Calculated properties

Within ωB97M-V//ωB97X-D3(BJ), SbO2F⁻(g) → SbO2(g) + F⁻(g) (remark: not checked against measurements; unsure, as CCSD(T) disagrees) is found to have a dissociation energy at 0 K of 3.72 eV. gaseous SiF(OH)⁻ (doublet, anion of: fluoro(hydroxo)silicon) was studied in ωB97X-D3(BJ) (remark: more diffuse functions might bind the anion more; the ion is at best metastable), where its Hirshfeld atomic charge of Si equals -0.39 e, its Hirshfeld atomic charge of F equals -0.32 e, its Hirshfeld charge on the hydroxyl group equals -0.29 e, its Si Hirshfeld spin population equals 0.87, its F Hirshfeld spin population equals 0.05 and its Hirshfeld ρ_s(OH ligand) equals 0.08. Within CCSD(T)//ωB97X-D3(BJ), gas-phase negative ion formation via e⁻ + HNC → NH⁻ + C (parent molecule: hydrogen isocyanide) (remark: not checked against measurements) is found to have a thermochemical onset at 0 K of 8.67 eV. Within r2SCAN+rVV10//rev-vdW-DF2, CH3CH2CHC adsorbed on Ru(0001) (remark: the same calculation in rev-vdW-DF2 missed its lab check) is found to have a formation energy ΔE_f with respect to gaseous CH4 and H2 of 2.49 eV. Within detailed balance with unit sticking on optB88-vdW//rev-vdW-DF2, SiO adsorbed on the Al/Ir termination of IrAl(110) (remark: the same calculation in rev-vdW-DF2 missed its lab check on binding energies; a pose that displaces a surface atom is lower) is found to have a lg(k_des/s⁻¹) at T = 200 °C of -11.7, a lg(k_des/s⁻¹) at T = 300 °C of -6.9 and a lg(k_des/s⁻¹) at T = 400 °C of -3.6. The reaction Mo(C6H6)2 → C12H11Mo* + H* (by C-H scission) at a full inhibitor layer of butanethiol (bound by BuSH → C4H9S* + ½ H2; 5.9 per nm²), less one molecule per cell, on bare Mo(110) (1.54 nm² cell, gas at 10 Pa) was studied in transition-state theory on rev-vdW-DF2//r2SCAN+rVV10 (remark: not checked against measurements; a spectator ligand has slipped on or left its metal; a structure isn't fully relaxed; assumes that the H is carried off; with estimated vibrations), where its common logarithm of the net per-site reaction rate in s⁻¹ at 150 °C, competition from other reactions ignored equals -31.6, its common logarithm of the net per-site reaction rate in s⁻¹ at 250 °C, competition from other reactions ignored equals -25.7 and its common logarithm of the net per-site reaction rate in s⁻¹ at 350 °C, competition from other reactions ignored equals -21.7. Within r2SCAN on r2SCAN+rVV10 geometries, an unsupported (110) nanosheet comprising 3 cationic layers of orthorhombic Pca21-ZrO2 (polar axis c, bare) (remark: not checked against measurements) is found to have a total energy of the corresponding bulk phase relative to the bulk m-phase (P21/c) of 50.0 meV per cation. Within scalar-relativistic r2SCAN, a free pair of neutral oxygen and cesium atoms (lowest electronic state found, spin-unrestricted) is found to have a net number of unpaired electrons at 0.2 Å of 3, a net number of unpaired electrons at 0.25 Å of 3, a net number of unpaired electrons at 0.3 Å of 1, a net number of unpaired electrons at 0.35 Å of 1, a net number of unpaired electrons at 0.4 Å of 1 and a net number of unpaired electrons at 0.45 Å of 1. Within PBEsol, Hf5Sn4 in P63/mcm (r2SCAN structure) is found to have an average Fermi velocity of 4.26 ×10⁵ m/s. Within r2SCAN+rVV10//rev-vdW-DF2, the reaction Ni(CH2CHCH2)* → Ni* + CH2CHCH2* on Ni-terminated δ-Ni2Si(100) (axes b < a < c) (remark: this method puts whole depositions too far uphill) is found to have a reaction energy with each species adsorbed separately of 0.21 eV. the reaction 1/2 IrAl(s) + AlH(CH3)2(g) → 1/2 IrAl3(s) + 1/4 C(s) + 7/4 CH4(g) was studied in r2SCAN+rVV10//rev-vdW-DF2 (remark: this method missed its lab check, putting depositions too far uphill), where its ΔE_rxn (electronic) equals -2.09 eV, its Gibbs free energy change at 200 °C for gaseous reactants and products each at 1 bar equals -2.10 eV, its Gibbs free energy change at 300 °C for gaseous reactants and products each at 1 bar equals -2.12 eV and its Gibbs free energy change at 400 °C for gaseous reactants and products each at 1 bar equals -2.14 eV. Within DD-PBE0 on HSE06 geometries, the vacancy-iron pair (V_{N}–Fe_{Ga}) in GaN (gallium nitride) (charge +3, spin 5/2, about C3v symmetry, nucleus: Ga with 4 N at 1.93 to 1.97 Å, 3.29 Å from the atom with the most spin, mean of 6 alike) (remark: the isotropic part lacks core polarization) is found to have a ⁶⁹Ga isotropic hyperfine coupling of 10.2 MHz and an anisotropic part (A∥ − a_iso)/2 of the ⁶⁹Ga hyperfine interaction of 1.39 MHz.